Within r2SCAN + a Boltzmann size-effect model, D022 Al3Nb ((111) surface orientation, in-plane transport direction orthogonal to [1-10], no grain boundaries, purely diffuse surface scattering, D0_22-ordered tetragonal phase) (remark: not checked against measurements; its bulk resistivity comes from a calculation that missed its lab check) is found to have a line resistivity at 295 K (5 nm CD, aspect ratio 1) of 135 μΩ cm, a line resistivity at 295 K (10 nm CD, aspect ratio 1) of 83.4 μΩ cm and a line resistivity at 295 K (20 nm CD, aspect ratio 1) of 55.0 μΩ cm.
Nb2B3 (Cmcm) (no grain boundaries, completely diffuse surface scattering, orientation average) was studied in PBEsol + a Boltzmann size-effect model (remark: not checked against measurements; its bulk resistivity comes from a calculation that missed its lab check), where its line resistivity at 295 K (5 nm CD, aspect ratio 1) equals 33.4 μΩ cm, its line resistivity at 295 K (10 nm CD, aspect ratio 1) equals 22.2 μΩ cm, its line resistivity at 295 K (20 nm CD, aspect ratio 1) equals 16.4 μΩ cm and its line resistivity at 295 K (50 nm CD, aspect ratio 1) equals 13.1 μΩ cm.